First-principles data

Compound  Symmetry  Method  Average volume per atom [Å³/atom]
NaBiS2  R-3m  PBEsol  23.4